According to r2SCAN+rVV10 with HSE06 band edges, tetragonal Mo₃B₂(100)/cubic MnO(100) (remark: this method failed a lab check: a barrier's change between two metals on one substrate) has an electron barrier of 1.70 eV and a hole barrier of 1.31 eV.
At the r2SCAN+rVV10 level, F-43m GaP(110) on Cmc21 Bi2SiO5(110) shows a work of separation of 1.26 J/m², a shortest distance across of 1.88 Å and an interface dipole of 1.90 eV.
According to r2SCAN+rVV10 with HSE06 band edges, orthorhombic TaNi₃(001)/tetragonal LaCuOSe(101) (remark: this method failed a lab check: a barrier's change between two metals on one substrate) has an electron barrier of 1.75 eV and a hole barrier of 0.878 eV.
According to r2SCAN+rVV10, hexagonal Cd(0001) on a rhombohedral Bi₂Te₃(0001) substrate (remark: this method failed a lab check: work of separation) has a work of separation of 0.458 J/m².